amorphous SiO2 surface with an OH density of 4.1 nm⁻², tris(acetylacetonato)ruthenium adsorbed on a full inhibitor layer of acetic acid (bound by AcOH + OH* → C2H3O2* + H2O; 3.4 per nm²), 1.45 nm² cell; optB88-vdW//r²SCAN+rVV10 (remark: not checked against measurements; crowded by its periodic images; one patch of a glass that a learned potential made; the slab has a lower form); molecular E_ads, negative for exothermic adsorption -1.71 eV
clean W(110) surface, tetrakis(dimethylamido)hafnium adsorbed on a full inhibitor layer of trichloro(propyl)silane (bound by Si(nPr)Cl3 → SiC3H7* + 3 Cl*; 1.3 per nm²), less one molecule per cell,, 1.48 nm² cell; r²SCAN+rVV10 (remark: not checked against measurements; the inhibitors move aside, over an unknown barrier); molecular E_ads, negative for exothermic adsorption -3.85 eV
clean Ru(0001) surface, (diisopropylamino)silane adsorbed on a full inhibitor layer of aniline (bound by aniline → C6H6N* + ½ H2; 1.9 per nm²), 1.57 nm² cell; optB88-vdW//r²SCAN+rVV10 (remark: not checked against measurements); molecular E_ads, negative for exothermic adsorption -2.66 eV
clean TiN(100), tricarbonyl(trimethylenemethane)ruthenium adsorbed on a full inhibitor layer of ethanethiol (bound by EtSH → C2H5S* + ½ H2; 5.0 per nm²), less one molecule per cell,, 1.78 nm² cell; rev-vdW-DF2//r²SCAN+rVV10 (remark: not checked against measurements); molecular E_ads, negative for exothermic adsorption -0.84 eV
β-Si3N4(0001) with 6.0 × 10¹⁴ cm⁻² OH and 6.0 × 10¹⁴ cm⁻² NH, Mo(C6H6)2 adsorbed, 1.50 nm² cell; rev-vdW-DF2//r²SCAN+rVV10 (remark: not checked against measurements; a structure isn't fully relaxed; the slab has a lower form); molecular E_ads, negative for exothermic adsorption -0.60 eV
bare Mo(110), tricarbonyl(cycloheptatriene)molybdenum adsorbed on a full inhibitor layer of bis(dimethylamino)dimethylsilane (bound by SiMe2(NMe2)2 → SiC6H17N2* + ½ H2; 2.0 per nm²), 1.54 nm² cell; r²SCAN+rVV10 (remark: not checked against measurements; it binds more strongly between the inhibitors); molecular E_ads, negative for exothermic adsorption -0.72 eV
amorphous Al2O3 surface with an OH density of 7.2 nm⁻², bis(ethylcyclopentadienyl)ruthenium adsorbed on a full inhibitor layer of bis(dimethylamino)dimethylsilane (bound by SiMe2(NMe2)2 + H* → SiC4H12N* + C2H7N; 1.8 per nm²), 1.11 nm² cell; ωB97M-V//r²SCAN+rVV10 (remark: not checked against measurements; one patch of a glass that a learned potential made; the slab has a lower form); molecular E_ads, negative for exothermic adsorption -0.81 eV
hydroxylated monoclinic ZrO2(-111), with 4.5 bridging OH per nm², H2O adsorbed on a full inhibitor layer of acetic acid (bound by AcOH + OH* → C2H3O2* + H2O; 4.5 per nm²), 1.33 nm² cell; ωB97M-V//r²SCAN+rVV10 (remark: r2SCAN+rVV10 missed its lab check on layers' densities and losses); molecular E_ads, negative for exothermic adsorption -1.24 eV